Crystal; Case; Theory; ¹⁴N isotropic hyperfine coupling constant [MHz]; Nitrogen-14 anisotropic hyperfine parameter (A∥ − a)/2 [MHz]; net spin within the atom's Voronoi cell [electrons]
w-aluminium nitride; substitutional Mo impurity at the Al site (MoAl), charge -1, spin 2, about C1 symmetry, nucleus: N with 3 Al at 1.82 to 1.84 Å and 1 Mo at 2.18 Å, 2.18 Å from the atom with the most spin; DD-PBE0 on HSE06 geometries; 1.32; -0.41; 0.144